First-principles data

| Compound | System | Theory | Remark | Nuclear quadrupole coupling constant C_Q of ²H [MHz] | Electric-field-gradient (EFG) asymmetry η |
|---|---|---|---|---|---|
| amorphous InGaZnO4 (cooled at 3 K/ps) | H atom (of a hydroxyl; nearest O at 0.974 and 2.02 Å; its O has Ga at 1.88 Å (which has 4 O), Zn at 2.09 Å (4 O), Zn at 2.39 Å (4 O)) at interstitial H (charge +1; as a hydroxyl; nearest metals Zn at 2.6 Å, Ga at 2.6 Å, Zn at 2.7 Å, In at 2.8 Å and In at 3.2 Å) | r²SCAN | such values missed their lab check, which had only other elements; a learned potential made the glass; includes a lasting rearrangement of the glass | 0.270 | 0.02 |
| amorphous InGaZnO_x (In/Ga/Zn molar ratio 2/1/1) | H atom (neighbours Zn at 1.74 Å (which has 3 O), In at 1.94 Å (4 O), In at 2.41 Å (4 O); nearest O at 2.76 and 2.91 Å) at an O vacancy holding one H (charge +1; as H on metal; the missing O was bonded to 3 In and 1 Zn; nearest metals Zn at 1.9 Å, In at 2.1 Å, In at 2.5 Å, In at 2.6 Å and Zn at 3.5 Å) | HSE06 on r2SCAN geometries | such values missed their lab check, which had only other elements; a learned potential made the glass | 0.036 | 0.61 |